r²SCAN+rVV10 predicts that Cs₂N₂Br [C2/m] has a distance to the convex hull of 35 meV atom⁻¹, a cohesion energy of 3.49 eV/atom and a ρ of 3.67 g/cm³.